Computed values

r2SCAN meta-GGA predicts that LiNi4Zn8 [I4/mmm, No. 139] has a net magnetic moment of 0.00 μB/atom.